crystal	case	theory	remark	lower limit of log10 of the uptake rate on oxidised Mo over that on HfO2 (250 °C)	lower limit of log10 of the uptake rate on oxidised Mo over that on HfO2 (400 °C)	lower limit of log10 of the uptake rate on oxidised Mo over that on HfO2 (550 °C)	upper limit of log10 of the uptake rate on oxidised Mo over that on HfO2 (250 °C)	upper limit of log10 of the uptake rate on oxidised Mo over that on HfO2 (400 °C)	upper limit of log10 of the uptake rate on oxidised Mo over that on HfO2 (550 °C)
Mo native oxide (a-MoO3 model, OH density 4.1 nm⁻²) versus a-HfO2 (OH density 6.7 nm⁻²)	initial uptake of MoO2Cl2 after the inhibitor 3-hexyne (100 Pa; a full layer wherever it stays), p_precursor = 10 Pa	transition-state theory on rev-vdW-DF2//r2SCAN+rVV10 (no better than guessing on published processes)	this method missed its lab check on sticking probabilities; first steps on ideal surfaces, not a film's selectivity; one patch of a glass that a learned potential made; the limits are for a further step that takes 1 s or no time; this approach missed its lab check on selectivity; uptake on oxidised Mo is rough	-7.1	-6.4	-5.6	-2.2	-2.6	-2.5